Computed values

compound & space group & method & atomic volume [Å³/atom] \\
\hline
Mg$_4$ZrSiO$_8$ & C2/m, #12 & rigid-ion Morse (force field) & 11.1 \\